{"compound": "Cmcm V2B3(010) on Pm-3m Ba3SnO(110)", "method": "r2SCAN+rVV10", "work of separation [J/m²]": 1.42, "shortest distance across [Å]": 2.56, "contact potential [eV]": 2.29}
{"compound": "trigonal CaSb2O6 (11-20)/tetragonal SnO2 (100) interface", "method": "r2SCAN+rVV10", "work of separation [J/m²]": 1.56, "shortest distance across [Å]": 1.95, "interface dipole [eV]": -0.212}
{"compound": "cubic NdB6 (111)/fcc Al (111) interface", "method": "r2SCAN+rVV10", "work of separation [J/m²]": 1.41, "shortest distance across [Å]": 2.25, "contact potential [eV]": -0.0218}
{"compound": "rock-salt HoS (100)/cubic ScSe (100) interface", "method": "r2SCAN+rVV10", "work of separation [J/m²]": 1.44, "shortest distance across [Å]": 2.60, "contact potential [eV]": -0.587}
{"compound": "orthorhombic SrSn (010)/monoclinic Bi2Se3O10 (11-1) interface", "method": "r2SCAN+rVV10", "remark": "this method failed a lab check: work of separation", "work of separation [J/m²]": 1.53}
{"compound": "cubic ZrO2 (111)/orthorhombic Zn2SnO4 (101) [spinel (111)] interface", "method": "r2SCAN+rVV10", "work of separation [J/m²]": 0.880, "shortest distance across [Å]": 1.86, "interface dipole [eV]": -0.711}
{"compound": "tetragonal MnAl (101)/fcc Au (100) interface", "method": "r2SCAN+rVV10", "work of separation [J/m²]": 3.15, "shortest distance across [Å]": 2.57, "contact potential [eV]": -0.333}
{"compound": "cubic YZn (111)/orthorhombic In4Te3 (010) interface", "method": "r2SCAN+rVV10", "remark": "this method failed a lab check: work of separation", "work of separation [J/m²]": 1.95}